Computed values

An O atom (bonded to 3 In and 1 Ga; 3.07 Å from the defect) at an O vacancy (charge 0; the missing O was bonded to 1 In, 2 Ga and 1 Zn; nearest metals Ga at 1.5 Å, Ga at 1.7 Å, Zn at 2.2 Å, In at 2.4 Å and Ga at 3.5 Å) in InGaZnO4 in the amorphous phase was studied in LAK on r2SCAN geometries (remark: such values missed their lab check; a learned potential made the glass), where its quadrupole coupling C_Q of ¹⁷O equals 2.48 MHz.

An O atom (bonded to 4 In; 2.69 Å from the defect) at an O vacancy (charge 0; the missing O was bonded to 2 In and 1 Zn; nearest metals In at 1.7 Å, Zn at 1.8 Å, In at 1.9 Å, In at 3.3 Å and Zn at 3.3 Å) in amorphous 3:1:1 indium-gallium-zinc oxide was studied in LAK on r2SCAN geometries (remark: such values missed their lab check; a learned potential made the glass; it may ionize in a larger cell; includes a lasting rearrangement of the glass), where its quadrupole coupling C_Q of ¹⁷O equals 2.29 MHz.

An O atom (bonded to 1 In, 1 Ga and 1 Zn at 1.84 to 2.14 Å) in amorphous 2:1:1 indium-gallium-zinc oxide (undefected host, quenched structure no. 3) was studied in r2SCAN (remark: such values missed their lab check; a learned potential made the glass), where its quadrupole coupling C_Q of ¹⁷O equals -3.48 MHz and its field-gradient asymmetry η equals 0.77.